Computed values

## rhombohedral B$_{4}$Mg$_{3}$O [R$\bar{3}$m, no. 166]
anisotropic Eliashberg theory in PBEsol results
T$_{c}$ (aniso. Eliashberg): 24.8 K

## tetragonal N$_{5}$Ta$_{4}$ [I4/m, no. 87]
anisotropic Eliashberg theory in PBEsol results
T$_{c}$ (aniso. Eliashberg): 4.9 K